- orthorhombic CaPt₂Zn₃ intermetallic (#63): DFT (r2SCAN) electrons per atom (filled shells, Pt 5d) 9.4, band centre from the Fermi level (filled shells, Pt 5d) -3.56 eV, electrons per atom (filled shells, Zn 3d) 10, band centre from the Fermi level (filled shells, Zn 3d) -7.51 eV
- cubic potassium lead hexanitronickelate(II) (K₂PbNi(NO₂)₆) (#202): r2SCAN+U electrons per atom (filled shells, Ni 3d) 8.3, band centre from the valence band top (filled shells, Ni 3d) -3.66 eV, electrons per atom (filled shells, N 2p) 2.5, band centre from the valence band top (filled shells, N 2p) -7.78 eV, electrons per atom (filled shells, O 2p) 4.4, band centre from the valence band top (filled shells, O 2p) -4.79 eV
- monoclinic hafnium palladium copper arsenide Hf₃Pd₂Cu₂As₄ (#6): DFT (r2SCAN) electrons per atom (filled shells, Hf 5d) 3.1, band centre from the Fermi level (filled shells, Hf 5d) -3.32 eV, electrons per atom (filled shells, Pd 4d) 9.2, band centre from the Fermi level (filled shells, Pd 4d) -3.86 eV, electrons per atom (filled shells, Cu 3d) 9.7, band centre from the Fermi level (filled shells, Cu 3d) -3.91 eV
- Na4ZnP6O18·6H2O (P-1): DFT (r2SCAN) electrons per atom (filled shells, O 2p) 5.0, band centre from the valence band top (filled shells, O 2p) -2.81 eV
- tetragonal Sr₂Pd₄AuSn₃ intermetallic (#115): DFT (r2SCAN) electrons per atom (filled shells, Sn 5p) 3.0, band centre from the Fermi level (filled shells, Sn 5p) -2.75 eV
- orthorhombic Na₂Co(PO₄)F (#60): r2SCAN+U electrons per atom (filled shells, F 2p) 5.8, band centre from the valence band top (filled shells, F 2p) -3.69 eV
- monoclinic KV(CO₃)(PO₄) (#4): r2SCAN+U electrons per atom (filled shells, P 3p) 1.0, band centre from the valence band top (filled shells, P 3p) -5.95 eV, electrons per atom (filled shells, O 2p) 4.9, band centre from the valence band top (filled shells, O 2p) -3.50 eV
- hexagonal Sm₅Ge₃C (#193): DFT (r2SCAN) electrons per atom (filled shells, Sm 5d) 2.0, electrons per atom (filled shells, Ge 4s) 1.4, band centre from the Fermi level (filled shells, Ge 4s) -7.77 eV, electrons per atom (filled shells, Ge 4p) 3.1, band centre from the Fermi level (filled shells, Ge 4p) -1.52 eV, electrons per atom (filled shells, C 2p) 3.2
- orthorhombic calcium scandium germanide CaScGe₂ (#38): DFT (r2SCAN) electrons per atom (filled shells, Sc 3d) 1.8, band centre from the Fermi level (filled shells, Sc 3d) -1.57 eV, electrons per atom (filled shells, Ge 4s) 1.5, band centre from the Fermi level (filled shells, Ge 4s) -8.72 eV, electrons per atom (filled shells, Ge 4p) 3.3, band centre from the Fermi level (filled shells, Ge 4p) -2.75 eV
- triclinic C₁₀H₁₅LiO₂S (#2): r2SCAN+rVV10 electrons per atom (filled shells, S 3p) 3.8, band centre from the valence band top (filled shells, S 3p) -2.87 eV
- LaCoN3 (Cmmm): DFT (r2SCAN) electrons per atom (filled shells, N 2p) 3.6, band centre from the Fermi level (filled shells, N 2p) -4.94 eV
- Y4Ir7Ge6 (Im-3m): DFT (r2SCAN) electrons per atom (filled shells, Ge 4p) 2.9, band centre from the Fermi level (filled shells, Ge 4p) -3.73 eV